Calculated properties

Task: estimate the OFR2 result for a (1 1 1)-oriented surface of Ba2OsH6 (Fm-3m, no. 225) (13.8 Å film).
Answer: surface energy 0.45 J/m2

Task: estimate the HSEsol result for a (11-20)-oriented surface of MgBe2P2 (P-3m1, no. 164) (9.1 Å film) (remark: doubtful: it includes the strain energy of another functional's geometry).
Answer: surface energy 1.04 J/m2

Q: What does rev-vdW-DF2 give for a (1 0 1)-oriented surface of Nb2Ir2In (P4/mbm, no. 127) (9.6 Å film) (remark: doubtful: it includes the strain energy of another functional's geometry)?
A: The surface energy is 2.38 J/m2.

Task: estimate the r²SCAN+SOC result for a (1 1 0)-oriented surface of TaNb2Al (P4/mmm, no. 123) (4.8 Å film).
Answer: surface energy 2.22 J/m2

Q: What does vdW-DF-cx give for a (0 0 1)-oriented surface of AgS2 (Pa-3, no. 205) (12.2 Å film)?
A: The surface energy is 0.51 J/m2.

Q: What does vdW-DF3-opt2 give for a (1 0 0)-oriented surface of alpha-V2O5 (8.8 Å film) (remark: doubtful: it includes the strain energy of another functional's geometry)?
A: The surface energy is 0.79 J/m2.

Task: estimate the PBEsol result for a (0 1 0)-oriented surface of Bi3SbTe6 (P21/m, no. 11) (8.6 Å film).
Answer: surface energy 0.28 J/m2

Q: What does LDA give for the (110) surface of Zr2Co3Si4 (Cmce) (9.6 Å film) (remark: doubtful: it includes the strain energy of another functional's geometry)?
A: The surface energy is 2.61 J/m2.

Q: What does BLYP give for a (1 1 0)-oriented surface of TiRhCu (I4mm, no. 107) (11.1 Å film) (remark: doubtful: it includes the strain energy of another functional's geometry)?
A: The surface energy is 1.20 J/m2.

Task: estimate the PBEsol result for a (10-10)-oriented surface of Mn3Ni (P63/mmc, no. 194) (12.8 Å film).
Answer: surface energy 3.07 J/m2

Q: What does LDA give for a (1 0 0)-oriented surface of BaMnPF (P4/nmm, no. 129) (3.9 Å film) (remark: doubtful: it includes the strain energy of another functional's geometry)?
A: The surface energy is 0.77 J/m2.

Q: What does PBEsol give for a (1 0 0)-oriented surface of Al3PAs2 (I-4m2, no. 119) (7.9 Å film)?
A: The surface energy is 0.85 J/m2.

Task: estimate the HISS result for the (100) surface of Nb2Rh5Pt5 (C2/m) (10.4 Å film) (remark: doubtful: it includes the strain energy of another functional's geometry).
Answer: surface energy 2.47 J/m2

Q: What does HSE06 give for a (10-10)-oriented surface of ordered Sc0.5Ga0.5N (R-3m, no. 166) (4.5 Å film)?
A: The surface energy is 2.36 J/m2.

Task: estimate the PBEsol result for a (0 1 0)-oriented surface of ordered WGe0.5Si1.5 (Immm, no. 71) (4.0 Å film).
Answer: surface energy 2.38 J/m2

Q: What does HSE06 give for a (1 1 0)-oriented surface of MgPb4S4Se (C2/m, no. 12) (11.6 Å film)?
A: The surface energy is 0.35 J/m2.

Q: What does PBEsol give for a (1 1 0)-oriented surface of RuPtNiAl3 (P4mm, no. 99) (8.6 Å film)?
A: The surface energy is 1.79 J/m2.

Q: What does PET-OMat-S (machine-learned potential) give for a (0 0 1)-oriented surface of ZrB12 (Fm-3m, no. 225) (7.4 Å film)?
A: The surface energy is 3.46 J/m2.

Q: What does HSE06 give for a (0 1 0)-oriented surface of AgCu5 (Cmmm, no. 65) (16.4 Å film) (remark: doubtful: it includes the strain energy of another functional's geometry)?
A: The surface energy is 1.47 J/m2.

Q: What does BEEF-vdW give for a (1 0 0)-oriented surface of ordered AlP0.4As0.6 (C2, no. 5) (13.3 Å film) (remark: doubtful: it includes the strain energy of another functional's geometry)?
A: The surface energy is 1.56 J/m2.

Q: What does CHGNet 0.3.0 (machine-learned potential) give for the (001) surface of Rb2TcBr2I4 (C2/m) (18.9 Å film) (remark: doubtful: a label or description may not fit the structure that was computed)?
A: The surface energy is 0.02 J/m2.

Q: What does LDA give for the (001) surface of Sc5Ga2N7 (C2/m) (13.7 Å film) (remark: doubtful: it includes the strain energy of another functional's geometry)?
A: The surface energy is 2.20 J/m2.

Task: estimate the LDA result for a (1 0 0)-oriented surface of CoAl3 (P42/mnm, no. 136) (6.2 Å film) (remark: doubtful: it includes the strain energy of another functional's geometry).
Answer: surface energy 2.16 J/m2

Task: estimate the HISS+SOC result for a (11-20)-oriented surface of BaNiF6 (R-3m, no. 166) (11.0 Å film) (remark: doubtful: it includes the strain energy of another functional's geometry).
Answer: surface energy 0.24 J/m2